Simulation summary

compound	case	theory	remark	¹¹⁵In nuclear quadrupole coupling constant (C_Q) [MHz]
amorphous In-Ga-Zn-O (In:Ga:Zn = 3:1:2)	In atom (bonded to 6 O at 2.05 to 2.41 Å), defect-free, quenched sample 4	LAK on r2SCAN geometries	such values missed their lab check, which had only other elements; a learned potential made the glass; the sign means little, as η is near 1	-304
amorphous InGaZnO4 (cooled at 3 K/ps)	In atom (bonded to 6 O; 3.13 Å from the defect) at interstitial H (charge -1; as a hydroxyl; nearest metals Ga at 2.3 Å, Zn at 2.5 Å, Zn at 2.6 Å, In at 3.0 Å and Zn at 3.1 Å)	HSE06 on r2SCAN geometries	such values missed their lab check, which had only other elements; a learned potential made the glass; it may ionize in a larger cell; metals trap two of the electrons, and in HSE06 such forms are almost never as stable as charge +1	173